Computed values

Mn₃Ni₃AsP₂ (space group No. 189) / r2SCAN meta-GGA / logarithmic volume derivative of the magnetic moment 0.88 / bulk modulus 130 GPa
Y₂TiIr₄Ge₃ (space group No. 115) / r2SCAN meta-GGA (remark: metallic, and in good metals electrons carry most of the heat) / bulk modulus divided by modulus of rigidity 3.37 / compressional wave velocity 4.62 km s⁻¹ / transverse wave speed cT 2.13 km s⁻¹ / Debye velocity 2.40 km s⁻¹ / Debye temperature (ΘD) 274 K / κ_min 0.72 W/m-K
FeSbO₂Br (space group No. 4) / r²SCAN+U+rVV10 / asymptotic Curie temperature -12 K
La₂MgPtO₆ (space group No. 148) / r²SCAN shifted to the HSE06 gap / ordinary refractive index at 589 nm 2.25 / nc(589 nm) 2.19
Rh5PdSn3 (space group P63/mcm), 119Sn Mössbauer spectrum / r2SCAN meta-GGA / isomer shift at Sn nuclei (CaSnO₃ or SnO₂ standard) 1.46 mm/s / Sn quadrupole splitting -1.01 mm/s / Sn-site Vzz 12.1 ×10²¹ V/m² / η of the EFG at Sn 0.18
Cs2OsCl2F4 (space group Fmmm) / r²SCAN+rVV10 / electron occupation of the 2p subshell per fluorine atom 5.6 / VBM-referenced center of mass of the occupied F 2p partial DOS -5.47 eV
LaYAsS (space group R3m) / r²SCAN+rVV10 / wavelength of the dip in R(λ) 730 nm / R at the reflectance dip 4 %
PdCr₃Te₈ (space group No. 166) / r²SCAN+rVV10 / electronic DOS at the Fermi energy 0.39 per eV per atom
Na₃MnH₈ (space group No. 121) / r²SCAN shifted to the HSE06 gap / refractive index in the long-wavelength limit 1.81 / optical dielectric constant 3.28 / n(589 nm) 1.85 / optical birefringence (λ → ∞) 0.016 / birefringence at 589 nm 0.012 / Abbe number 31
C40 VSi2 (space group P6422) / r2SCAN meta-GGA / electronic DOS at the Fermi energy 0.52 per eV per atom
SrPt₅Si₃ (space group No. 63) / HSE06 hybrid DFT / calculated band gap 0.00 eV
La₆Au₂S (space group No. 14) / r2SCAN meta-GGA / mean atomic volume 32.5 Å^3/atom
BaLa₂Ag₂Sn₂ (space group No. 166) / r2SCAN meta-GGA / ε1 at 633 nm 6.9 / imaginary part of the dielectric function at 633 nm 27
Sr₆RhPt (space group No. 163) / r2SCAN meta-GGA / calculated band gap 0.00 eV
PrBi2O4I (space group P4/mmm) / r2SCAN meta-GGA / mean Bader charge on praseodymium atoms 2.26 e / mean Bader charge on bismuth atoms 1.83 e / mean Bader charge on oxygen atoms -1.32 e / mean Bader charge on iodine atoms -0.65 e
CsScGeS₃ (space group No. 11) / r²SCAN+rVV10 / mean atomic volume 26.8 Å^3/atom
HgGa₄Sb₄Se (space group No. 160) / r²SCAN+rVV10 / electron occupation of the 5d subshell per mercury atom 9.9 / VBM-referenced center of mass of the occupied Hg 5d partial DOS -7.18 eV / electron occupation of the 4s subshell per gallium atom 1.1 / VBM-referenced center of mass of the occupied Ga 4s partial DOS -7.05 eV / electron occupation of the 4p subshell per gallium atom 2.0 / electron occupation of the 5s subshell per antimony atom 1.4
FePd14Pt (space group Amm2) / r2SCAN meta-GGA / Fermi-level DOS including spin-orbit effects 1.12 per eV per atom
YCu₂Zn₄ (space group No. 139) / r2SCAN meta-GGA / Y-site Vzz 0.10 ×10²¹ V/m² / η of the EFG at Y 0.00 / Cu-site Vzz -2.65 ×10²¹ V/m² / η of the EFG at Cu 0.00 / unsigned quadrupole coupling constant (QCC) of Cu 14.1 MHz / Cu NQR frequency ν_NQR (highest line) 7.05 MHz
Sc₃WO₇ (space group No. 20) / r²SCAN+U / mean atomic volume 11.4 Å^3/atom
AgAlSeS (space group No. 24) / HSE06 hybrid DFT / calculated band gap 2.67 eV
AcNiH₄ (space group No. 11) / r2SCAN meta-GGA / Ni–H nearest-neighbor distance 1.62 Å / Ac–H nearest-neighbor distance 2.54 Å
LiPbPuO5 (space group C2/c) / r2SCAN meta-GGA / Pu–O nearest-neighbor distance 1.86 Å / Li–O nearest-neighbor distance 1.99 Å / Pb–O nearest-neighbor distance 2.31 Å
Sr₂RhIrO₆ (space group No. 12) / r2SCAN meta-GGA / bulk elastic modulus 167 GPa
Ca₂Al(OH)₆I·2H₂O (space group No. 1) / r²SCAN+rVV10 shifted to the HSE06 gap / threshold energy for direct absorption of 1 per micrometer 5.66 eV / calculated absorption threshold measured from the band-gap energy 0.13 eV / threshold energy for direct absorption of 10 per micrometer 6.07 eV / α_dir(589 nm) 0.00 per μm / η_max of an ideal 0.5 μm thick solar cell (direct transitions only) 0.0 %
Ti₃Nb₃B₄ (space group No. 38) / r2SCAN meta-GGA / ρλ product along the least favorable axis 13.1 ×10⁻¹⁶ Ω m² / charge-current spin polarization Pj 9 %
PrNiIn₄ (space group No. 63) / r2SCAN meta-GGA / C44 29.3 GPa / C55 50.9 GPa / C66 38.8 GPa
BaPbMnSe₃ (space group No. 63) / r²SCAN+rVV10 / Mn–Se nearest-neighbor distance 2.51 Å / Pb–Se nearest-neighbor distance 3.02 Å / Ba–Se nearest-neighbor distance 3.32 Å
LaYAg₂Sb₄ (space group No. 99) / r²SCAN+rVV10 / mean atomic volume 25.3 Å^3/atom
YMgNi₂In₄ (space group No. 38) / r2SCAN meta-GGA / wavelength of the dip in R(λ) 670 nm / R at the reflectance dip 52 %
YScPt (space group P-62m) / r2SCAN meta-GGA / Y-site Vzz 3.88 ×10²¹ V/m² / η of the EFG at Y 0.11 / Sc-site Vzz -1.53 ×10²¹ V/m² / η of the EFG at Sc 0.48 / unsigned quadrupole coupling constant (QCC) of Sc 8.13 MHz / Sc NQR frequency ν_NQR (highest line) 1.70 MHz
Ba₆Bi₃P (space group No. 14) / r²SCAN+rVV10 / C44 11.1 GPa / C55 6.8 GPa / C66 13.0 GPa / C15 -0.5 GPa / C25 -1.8 GPa / C35 1.8 GPa